DFT results

At the rev-vdW-DF2 level, the reaction Rh(acac)(cod)* → Rh(CH3C(O)CHC(CH2)O)(cod)* + H* on Rh(211) precovered with 4.5 Si per nm² (1.78 nm² cell, acac: acetylacetonate, cod: 1,5-cyclooctadiene) (remark: this method missed its lab check on clean surfaces' barriers; the clean surface was searched harder than the layer; it binds differently on the clean surface) shows an ETS(covered) − ETS(clean), both relative to the gas phase of 0.57 eV. At the r2SCAN+rVV10//rev-vdW-DF2 level, N₂H₄* → 2 NH₂* on Cl-precovered Ir(111) (7.8 Cl/nm²) (1.03 nm² cell) (remark: the same calculation in rev-vdW-DF2 missed its lab check on clean surfaces' barriers; the search may have missed a lower arrangement of the layer; the saddle is mainly another motion than the bond's breaking) shows an ETS(covered) − ETS(clean), both relative to the gas phase of 0.44 eV. According to RPBE//rev-vdW-DF2, the reaction Ti(N(CH3)2)2Cl2* → Ti(N(CH3)2)Cl2* + N(CH3)2* on Al-terminated γ-TiAl(110) precovered with 3.7 N(CH3)2 per nm² (1.37 nm² cell) (remark: the layer rearranges into a higher form than its reference, and a lower one may exist; it binds differently on the clean surface) has an ETS(covered) − ETS(clean), both relative to the gas phase of 5.55 eV. At the r2SCAN+rVV10//rev-vdW-DF2 level, the Si₃H₈* → SiH₃SiH₂SiH₂* + H* step on a CoSi(100) slab with Co/Si termination and 2.6 acac per nm² already adsorbed (1.56 nm² cell, acac: acetylacetonate) (remark: the same calculation in rev-vdW-DF2 missed its lab check on clean surfaces' barriers; the slab's lower magnetic state isn't used; the clean surface's cell may differ in width; the clean surface's value is doubtful) shows an ETS(covered) − ETS(clean), both relative to the gas phase of 2.52 eV. At the rev-vdW-DF2 level, the reaction SiH3N(CH3)2* → SiH2N(CH3)2* + H* on Si-terminated PtSi(011) (axes b < a < c) precovered with 3.8 CH2CHCH2 per nm² (1.58 nm² cell) (remark: this method missed its lab check on clean surfaces' barriers; it binds differently on the clean surface) shows an ETS(covered) − ETS(clean), both relative to the gas phase of 1.00 eV. At the optB88-vdW//rev-vdW-DF2 level, the dissociation of adsorbed Al(CH₃)₂Cl into adsorbed Al(CH₃)Cl and CH₃ on the Al/Ni-terminated NiAl(110) surface bearing 3.7 cyclopentadienyl (Cp) per nm² (1.64 nm² cell) (remark: the same calculation in rev-vdW-DF2 missed its lab check on clean surfaces' barriers; it binds differently on the clean surface; the clean surface's cell may differ in width) shows an ETS(covered) − ETS(clean), both relative to the gas phase of 1.00 eV. According to rev-vdW-DF2, the reaction MoCp(CO)2(NO)* → Mo(CO)2(NO)* + (Cp)* on Mo(321) precovered with 10.8 O per nm² (1.67 nm² cell) (remark: this method missed its lab check on clean surfaces' barriers; the surface itself rearranges; the layer rearranges into a higher form than its reference, and a lower one may exist; only an estimate, as no saddle converged; the clean surface's value is doubtful) has an ETS(covered) − ETS(clean), both relative to the gas phase of 4.43 eV. According to rev-vdW-DF2, SiH₂I₂* → SiH₂I* + I* on F-precovered, Si-terminated NbSi₂(101̄2) (16.3 F/nm²) (1.53 nm² cell) (remark: this method missed its lab check on clean surfaces' barriers; the layer has a lower arrangement that the search missed; the surface itself rearranges; the layer rearranges into a higher form than its reference, and a lower one may exist; may include a further rebuilding of the surface; only an estimate, as no saddle converged; it binds differently on the clean surface) has an ETS(covered) − ETS(clean), both relative to the gas phase of 3.50 eV. According to RPBE//rev-vdW-DF2, the reaction (CH3)2NNH2* → N(CH3)2* + NH2* on Ru(0001) precovered with 3.1 Me-amd per nm² (1.59 nm² cell, Me-amd: N,N'-dimethylacetamidinate) (remark: the barrier may be too high, as the path starts above the reactants' lowest state; the clean surface's cell may differ in width) has an ETS(covered) − ETS(clean), both relative to the gas phase of 3.19 eV. At the RPBE//rev-vdW-DF2 level, the reaction SiH4* → SiH3* + H* on Si-terminated TaSi2(10-12) precovered with 7.9 CH3O per nm² (1.53 nm² cell) (remark: the layer has a lower arrangement that the search missed; the surface itself rearranges; counts from the reactant's rearranged layer; the top may be too high, as its layer is in a higher form than the reactant's; the search may have missed a lower arrangement of the layer; may include a further rebuilding of the surface; it binds differently on the clean surface) shows an ETS(covered) − ETS(clean), both relative to the gas phase of 1.64 eV. At the RPBE//rev-vdW-DF2 level, the reaction Si2Cl6* → 2 SiCl3* on Si-terminated tetragonal MoSi2(112) precovered with 1.8 C6H6 per nm² (1.65 nm² cell) (remark: the clean surface's value is doubtful; only an estimate, as no saddle converged; the clean surface's cell may differ in width; further bonds break past the saddle) shows an ETS(covered) − ETS(clean), both relative to the gas phase of 1.21 eV. According to rev-vdW-DF2, SiH₂Cl₂* → SiHCl₂* + H* on F-precovered, Si-terminated Mo₃Si(110) (14.8 F/nm²) (1.35 nm² cell) (remark: this method missed its lab check on clean surfaces' barriers; the layer has a lower arrangement that the search missed; the surface itself rearranges; counts from the reactant's rearranged layer; may include a further rebuilding of the surface; it binds differently on the clean surface) has an ETS(covered) − ETS(clean), both relative to the gas phase of 2.56 eV.